{"formula": "cubic Ba2MgBiO6", "sg": "Fm-3m", "case": "Cd_Mg defect, 1 of 4 replaced", "xc": "r²SCAN", "remark": "doubtful: two programs disagree under PBEsol", "energy of substitution [eV]": 3.96}
{"formula": "rhombohedral KBa2TlI6", "sg": "R3", "case": "Cs_Ba defect (site 1 of 2), 1 of 8 replaced", "xc": "WC", "remark": "doubtful: it includes the strain energy of another functional's geometry", "energy of substitution [eV]": 2.72}
{"formula": "orthorhombic HfP2S6", "sg": "Fdd2", "case": "Te_P defect, 1 of 8 replaced", "xc": "HSE06", "remark": "doubtful: it includes the strain energy of another functional's geometry", "energy of substitution [eV]": 2.65}
{"formula": "monoclinic Ga4AlN3P2", "sg": "C2", "case": "Zn_Ga defect (4-fold site), 1 of 12 replaced", "xc": "PET-OMat-S (machine-learned potential)", "energy of substitution [eV]": 0.99}